{"compound": "mono-Cl-terminated Si(100)-(2×1) (one Cl bonded to each dimer atom)", "system": "etch step (*Si)2SiCl2 + Cl2(g) → (*Si)SiCl3 + *SiCl (Cl2 breaking the Si-Si back bond; once the site has reacted with 1 Cl2), cell area 1.18 nm²", "method": "r2SCAN+rVV10", "remark": "includes the strain of a crowded layer", "length of the new Si-Cl bond in the product (shorter of two) [Å]": 2.07, "length of the new Si-Cl bond in the product (longer of two) [Å]": 2.11}
{"compound": "Si₀.₅Ge₀.₅(100)-(2×1), with one Cl on each dimer atom", "system": "etch step (*Ge)(*GeCl)(*Si)SiCl + Cl2(g) → (*Ge)(*GeCl)SiCl2 + *SiCl (Cl2 breaking the Si-Si back bond), cell area 1.22 nm²", "method": "r2SCAN+rVV10", "remark": "one random arrangement of the alloy", "length of the new Si-Cl bond in the product (shorter of two) [Å]": 2.06, "length of the new Si-Cl bond in the product (longer of two) [Å]": 2.11}
{"compound": "(101) face of α-cristobalite (SiO₂) bearing 4.9 silicon–hydrogen bonds per square nanometer", "system": "reaction Si-H* + MoOCl4 → Si-Cl* + MoHOCl3, supercell area of 1.63 nm²", "method": "r2SCAN+rVV10", "length of the new Si-Cl bond in the product [Å]": 2.03}
{"compound": "β-Si₃N₄(0001) with a NH₂ coverage of 6.0 nm⁻² and a NH coverage of 6.0 nm⁻²", "system": "etch step (*N)2SiF2 + Cl2(g) → (*N)SiClF2 + *NCl (Cl2 breaking the Si-N back bond; once the site has reacted with 1 HF; the site also has a dative bond to *NH2), cell area 1.50 nm²", "method": "r2SCAN+rVV10", "length of the new Si-Cl bond in the product [Å]": 2.38, "length of the new N-Cl bond in the product [Å]": 1.77}